At the rev-vdW-DF2//r2SCAN+rVV10 level, the etch step (*Ge)2GeCl2 + Cl2(g) → (*Ge)GeCl3 + *GeCl (Cl2 breaking the Ge-Ge back bond; once the site has reacted with 1 Cl2) on Si0.5Ge0.5(100)-(2×1), with one Cl on each dimer atom (at a site where one Ge atom starts bonded to Cl at 2.14, Cl at 2.25, Ge at 2.43, Ge at 2.53 Å, 1.22 nm² cell) (remark: r2SCAN+rVV10 missed its lab check on barriers; a lower path may exist; includes the strain of a crowded layer; one random arrangement of the alloy) shows an intrinsic barrier from the adsorbed state of 0.43 eV, a transition state energy with respect to the separated reactants of 0.29 eV, a reverse barrier of 2.47 eV and an overall barrier (largest rise from any state to a later one) of 0.43 eV. According to rev-vdW-DF2 with HSE06 band edges, the H<sub>i</sub> defect in GaAs (using elemental reference phases for the atomic chemical potentials) (remark: not checked against measurements) has a defect formation energy with E<sub>F</sub> halfway between the VBM and CBM of 1.45 eV and a thermodynamically stable charge state at E<sub>F</sub> = E<sub>VBM</sub> + E<sub>g</sub>/2 of 1 e. According to scalar-relativistic r2SCAN, an isolated pair of neutral S and Lu atoms (lowest electronic state found, spin-unrestricted) (remark: spin-contaminated, so the true ground state's may differ) has a N↑ − N↓ at 1.2 Å separation of 1. According to transition-state theory on rev-vdW-DF2//r2SCAN+rVV10, the reaction [C4H9S]* + Hf(OtBu)4 → OtBu* + [C4H9S]Hf(OtBu)3 (Hf(OtBu)4 = tetrakis(tert-butoxo)hafnium) at a full inhibitor layer of butanethiol (bound by BuSH + OH* → C4H9S* + H2O; 3.3 per nm²) on a-HfO<sub>2</sub> slab with 6.7 surface OH per nm² (in-plane cell area 1.19 nm², pressure of the gas 10 Pa) (remark: not checked against measurements; crowded by its periodic images; from a constrained structure, not a true saddle; one patch of a glass that a learned potential made; with estimated vibrations) has a log10 of the surface reaction rate constant relative to the adsorbed state, k in s⁻¹, T = 250 °C of -10.8.